DFT results

formula	space group	case	theory	result
TaWSe<sub>3</sub>Te	P3m1	(0001)-plane biaxial strain: +3%, cell clamped out of plane	r2SCAN+rVV10	lowest optical phonon at the zone centre (negative if imaginary) 17.11 cm⁻¹
Hg<sub>3</sub>CdSe<sub>4</sub>	R3m	-	PBEsol	lowest optical phonon at the zone centre (negative if imaginary) 19.41 cm⁻¹
CuHg<sub>2</sub>BS<sub>4</sub>	I-4	uniaxial strain ∥ [100]: +1.5%	PET-OMat-S (machine-learned potential)	volume 19.7 Å³/atom
In3Al3NP5	P3m1	+1.5% uniaxial strain along [1-100], other dimensions held	rMS-RPBEl	energy relative to the unstrained cell 1.755 meV/atom; uniaxial stress, positive in tension 1.942 GPa
BaGa<sub>2</sub>O<sub>4</sub> (barium gallate)	Fd-3m	-	HSE06	calculated band gap 3.07 eV
Te<sub>2</sub>PtS<sub>6</sub>	C2/m	-	HSE06+D3(BJ)	volume 22.5 Å³/atom
Al8NP7	P-4m2	-	r²SCAN	hole mass (harmonic mean over directions) 0.499 m_e
CsCu3S2	P-3m1	-	HSE06	calculated smallest direct gap 2.916 eV